Within r2SCAN meta-GGA, NiSi on BAs(001) is found to have an interface energy E_int of 1.33 J/m².
VP4 on InAs(110) was studied in r2SCAN meta-GGA, where its interface energy E_int equals 0.98 J/m².
the Si(100)/TiSe interface was studied in r2SCAN meta-GGA, where its interface energy E_int equals 1.20 J/m².
the SiGe(110)/MgCu2 interface was studied in r2SCAN meta-GGA, where its interface energy E_int equals 0.77 J/m².